Simulation summary

formula & space group & functional & ΔE_hull [meV/atom] & crystal binding energy relative to isolated atoms [eV per atom] & density ρ [g/cm³] & formation energy per atom including spin-orbit coupling [eV per atom] & observed \\
\hline
PbF4 (lead(IV) fluoride) & I4/mmm & r²SCAN+rVV10 & 33 & 3.40 & 6.66 & -2.015 & cohesive energy 3.02 eV per atom (heats of formation), density 6.7 g/cm³ (tetragonal, 298 K), formation enthalpy -222.3 kcal/mol (single crystal, 298 K) \\